{"formula": "Nb3TeI7", "sg": "P3m1", "case": "+0.8% uniaxial strain along [11-20]", "xc": "rev-vdW-DF2", "calculated Eg (direct) [eV]": 0.431}
{"formula": "NbMo3Se6Te2", "sg": "P3m1", "xc": "LDA", "remark": "doubtful: the average over energy may be far from the value at the Fermi level itself, and can even change the other way", "electronic DOS in a window of about ±0.4 eV centered on the Fermi energy [states/eV per atom]": 0.247}
{"formula": "trigonal B1 Ga4 In3 Sb8", "sg": "P3m1", "case": "+2.4% uniaxial deformation along [112̄0], cell otherwise fixed", "xc": "PET-MAD-S 1.6 (machine-learned potential)", "strain energy [meV atom⁻¹]": 4.063, "uniaxial normal stress (compression negative) [GPa]": 1.825}
{"formula": "VSnO4", "sg": "Pmn21", "xc": "r2SCAN", "maximum local spin moment [μ_B]": 0.894}
{"formula": "hexagonal La3 Ni1 Ru2 Sn3", "sg": "P6̄2m", "xc": "PBEsol", "remark": "without LO-TO splitting", "highest phonon wavenumber at q = 0 (without LO–TO splitting) [cm⁻¹]": 183}
{"formula": "FeCoMn", "sg": "Pnma", "case": "+2% uniaxial strain along [010]", "xc": "HSE12s", "electronic DOS in a window of about ±0.4 eV centered on the Fermi energy [states/eV per atom]": 0.618, "strain energy [meV atom⁻¹]": 3.319, "uniaxial normal stress (compression negative) [GPa]": 4.970}
{"formula": "Au2CuIn4", "sg": "R-3m", "xc": "r2SCAN", "electronic DOS in a window of about ±0.2 eV centered on the Fermi energy [states/eV per atom]": 0.371}
{"formula": "Pt5NiPdSi2", "sg": "I-4m2", "case": "+1% biaxial strain in the (001) plane", "xc": "HSE06", "calculated E_gap [eV]": 0.00}